Calculated properties

r2SCAN+rVV10 predicts that the reaction SiH2CH3* → SiH2* + CH3* (decomposition of an adsorbed fragment; the group's CH3 moves to a surface Ge atom that is two bonds from its site, and its Si atom bonds to a surface Ge atom that is two bonds from its site) at the two atoms of one dimer (Ge-SiH2CH3 and Ge-H) on otherwise clean silicon (001)-(2×1) surface whose top atomic layer is germanium (2.36 nm² surface cell) (remark: a state with two lone dangling bonds may have a lower, spin-polarized form) has a length of the new C-Ge bond in the product of 1.96 Å and a length of the new Si-Ge bond in the product of 2.44 Å.